First-principles data

(cyclopentadienyl)tris(dimethylamido)hafnium adsorbed on low-cristobalite SiO<sub>2</sub>(101) carrying 4.9 single (non-geminal) silanols per nm² (supercell area 1.63 nm², p<sub>gas</sub> = 10 Pa) was studied in transition-state theory on ωB97M-V//r2SCAN+rVV10 (remark: not checked against measurements), where its log10 of the equilibrium site occupancy (fraction of sites) by the intact molecule at 250 °C, neglecting reactions equals -5.7. Hf(NO3)4 adsorbed on a full inhibitor layer of butanethiol (bound by BuSH + OH* → C4H9S* + H2O; 3.3 per nm²), less one molecule per cell, on OH-terminated amorphous HfO<sub>2</sub> (6.7 OH nm⁻²) (supercell area 1.19 nm², p<sub>gas</sub> = 10 Pa) was studied in transition-state theory on HSE06-D3(BJ)//r2SCAN+rVV10 (remark: not checked against measurements; one patch of a glass that a learned potential made; with estimated vibrations), where its log10 of the equilibrium site occupancy (fraction of sites) by the intact molecule at 250 °C, neglecting reactions equals -0.5. Mo(CO)6 adsorbed on W(110) with a (2×1) overlayer of 0.5 ML O in threefold hollow sites (supercell area 1.13 nm², p<sub>gas</sub> = 10 Pa) was studied in transition-state theory on optB88-vdW//r2SCAN+rVV10 (remark: not checked against measurements; a bond of the adsorbed molecule is much longer than in the gas), where its log10 of the equilibrium site occupancy (fraction of sites) by the intact molecule at 250 °C, neglecting reactions equals -8.0. Si(NCO)4 adsorbed on a full inhibitor layer of butanethiol (bound by BuSH → C4H9S* + ½ H2; 6.1 per nm²), less one molecule per cell, on clean Cu(111) surface (supercell area 1.48 nm², p<sub>gas</sub> = 10 Pa) was studied in transition-state theory on optB88-vdW//r2SCAN+rVV10 (remark: not checked against measurements; with estimated vibrations), where its log10 of the equilibrium site occupancy (fraction of sites) by the intact molecule at 250 °C, neglecting reactions equals -5.5.